Simulation summary

According to PBEsol, CaGeF6 (space group Fm-3m, No. 225) (remark: doubtful: two programs disagree under PBEsol) has a lowest optical phonon at the zone centre (negative if imaginary) of -25.03 cm⁻¹.